Calculations on the vacancy–Se complex (VAs–SeAs) in cubic gallium(III) arsenide with hybrid DFT (HSE06) (remark: the host may rearrange around Se_As–v_As(0); Se_As–v_As can rearrange into a lower defect) yield a μ_spin(q = 0) of 0 Bohr magnetons.

Calculations on the Ga–B complex (Ga(i)–B(Ga)) in α-gallium(III) nitride with hybrid DFT (HSE06) (remark: the host may rearrange around B_Ga–Ga_i(-1)) yield a μ_spin(q = -1) of 0 Bohr magnetons.

With hybrid DFT (HSE06), we obtain for the Mg–La complex (MgZr–LaZr) in monoclinic zirconium dioxide (remark: the host may rearrange around La_Zr–Mg_Zr(0)) a μ_spin(q = 0) of 1 Bohr magnetons.

Calculations on the Na–Cl complex (NaCu–ClO) in cuprite copper(I) oxide with hybrid DFT (HSE06) yield a μ_spin(q = +1) of 0 Bohr magnetons.